hydroxylated monoclinic HfO2(-111) surface (2.3 terminal OH/nm², 2.3 bridging OH/nm²), C atom (in C3NiO3; bonded to O and Ni; one of 2 alike) of the adsorbed product of the step Ni(CO)4 → Ni(CO)3* + CO, adsorption density 0.76 nm⁻²
functional: r²SCAN ΔSCF on r²SCAN+rVV10 geometries
remark: its lab check passed, but had no case like this; the product may have lower forms; less sure, as electrons probably drifted into a level that the hole pulls down
C 1s BE (vs. E_vac of the adsorbate-free surface, one-point calibration to experiment): 292.37 eV

α-quartz SiO2 in P3221, C on O's site next to interstitial Li, charge 0, spin 1/2, about C1 symmetry, nucleus: Si with 3 O at 1.61 to 1.63 Å and 1 C at 1.83 Å, 1.83 Å from the atom with the most spin
functional: r²SCAN on HSE06 geometries
spin density integrated over the atom's Voronoi cell: 0.013 electrons